Simulation summary

tetragonal Ca2Ir4InGe3 [P-4m2, #115], -3.6% uniaxial deformation along [001], cell otherwise fixed
functional: r²SCAN+D3(BJ)
remark: doubtful
mean density of states in a window of roughly ±0.2 eV centred on EF: 0.403 states/eV per atom

monoclinic Nb2Ni7 [C2/m, #12]
functional: OFR2
mean density of states in a window of roughly ±0.2 eV centred on EF: 0.769 states/eV per atom

LaCoH5 [Immm], at 2 GPa
functional: GGA-PBEsol
mean density of states in a window of roughly ±0.2 eV centred on EF: 0.110 states/eV per atom

SnSTe [R-3m]
functional: r²SCAN+rVV10
mean density of states in a window of roughly ±0.2 eV centred on EF: 0.345 states/eV per atom